Calculated properties

[DFT (r2SCAN)] AlLi₄O₆Os (C2): largest atomic moment = 1.39 μB, magnetisation = 0.00 T, lead of parallel spins over the best other order = -18 meV per magnetic atom
[hybrid DFT (HSE06)] berlinite-type BO₄P: calculated least direct gap = 9.47 eV, density = 3.01 g/cm³, energy above competing phases = 38 meV/atom [lab value: density 3.05 g/cm³ (quartz type, sink-float)]
[hybrid DFT (HSE06)] BaBeAsH (P4/nmm): calculated band gap = 1.52 eV
[DFT-PBE] B₂CeOs₃ (P6/mmm), compare: mixture: band gap in PBE = 0.00 eV